Ga2BiSb (P-4m2, tetragonal); MS2 (remark: doubtful: it includes the strain energy of another functional's geometry); ΔE_mix vs. F-43m GaSb and F-43m GaBi: 8.993 meV/atom
Ga4Bi3Sb (P-43m, cubic); HSE06 hybrid DFT (remark: doubtful: it includes the strain energy of another functional's geometry); ΔE_mix vs. F-43m GaSb and F-43m GaBi: 5.242 meV/atom